## 0.5 ML O(3-fold hollow)/Mo(110)-(2×1), surface Mo atom (bonded to O and 10 Mo, and to C of the adsorbate; 1.0 Å below the adsorbate-free surface's top heavy atom) beside reacted InMe3 (split into CH3In (on Mo) and 2 × CH3 (on Mo)), surface concentration Γ = 0.89 nm⁻²
r2SCAN ΔSCF on r2SCAN+rVV10 geometries results
remark: its lab check passed, but had no case like this; other products may be lower
Mo 3d5/2 BE (vs. E_F, one-point calibration to experiment): 228.15 eV
ΔBE(Mo 3d5/2) vs. the substrate peak: 0.26 eV
Mo 3d5/2 BE shift from the substrate line (initial-state part only): 0.32 eV
final-state component of the Mo 3d5/2 CLS (referenced to the substrate line): -0.06 eV

## Cl⁻ production by DEA to gas-phase WF5Cl with WF5 as the neutral fragment
PBE0-D3(BJ)//ωB97X-D3(BJ) results
remark: not checked against measurements
0 K thermochemical threshold energy: -0.24 eV

## tetragonal (P42/nmc) HfO2 with Mo on 12.5% of the cation sites and compensating vacancies on 6.25% of the cation sites, stress-free, one quasi-random Hf26Mo4O64 cell
LDA results
remark: the same calculation in r2SCAN+rVV10 missed its lab check; the tetragonal cell is distorted, and is tetragonal only on average
energy above the polar orthorhombic phase (Pca2_1): -5.9 meV per formula unit

## gas-phase dissociative ionization e⁻ + Si(NMe2)3 → Si(NMe2)2 + NMe2⁺ + 2 e⁻
PBE0-D3(BJ)//ωB97X-D3(BJ) results
remark: not checked against measurements; a ground state's spin is unsure; the ion is taken intact, though it has a lower isomer
0 K thermochemical threshold energy: 10.73 eV

## methylated amorphous SiO2 (a model of SiOCH), with 2.8 Si-CH3 and 1.4 OH per nm², reaction O-H* + HfI4 → O-HfI3* + HI, 1.45 nm² cell
optB88-vdW//r2SCAN+rVV10 results
remark: not checked against measurements; one patch of a glass that a learned potential made; the slab may have a lower form
ΔE_rxn (separated reactants → adsorbed products): -1.01 eV
reaction energy from the separated reactants to the separated products: -0.53 eV
annealed-surface reaction energy, separated reactants to separated products: -0.74 eV
desorption energy of the gaseous by-product: 0.48 eV

## amorphous 2:1:1 indium-gallium-zinc oxide, O atom (bonded to 2 In, 1 Ga and 1 Zn at 1.88 to 2.40 Å), sample 1, generated by quenching, no defect introduced
LAK on r2SCAN geometries results
remark: such values missed their lab check; a learned potential made the glass
oxygen-17 quadrupolar coupling C_Q: 3.27 MHz

## hydroxylated α-Al2O3(0001), with 15.3 bridging OH per nm², I atom (bonded to Zr; accepting 2 H bonds from O; one of 4 alike) of intact adsorbed ZrI4, coverage 0.73 per nm²
HSE06 ΔSCF on r2SCAN+rVV10 geometries results
remark: not checked against measurements
I 3d5/2 core-level shift (CLS) from the line of I bound to Zr in gas-phase ZrI4: -3.40 eV

## bare, unpassivated amorphous InGaZnO4, Cl atom (bonded to 2 Zn of the surface) of reacted HCl (split into Cl (on Zn) and H (on O)), surface concentration Γ = 0.86 nm⁻²
PBEsol ΔSCF on r2SCAN+rVV10 geometries results
remark: not checked against measurements; one small patch, and a learned potential made the glass; other products may be lower
Cl 2p3/2 core-level shift (CLS) from the line of Cl bound to H in gas-phase HCl: -2.85 eV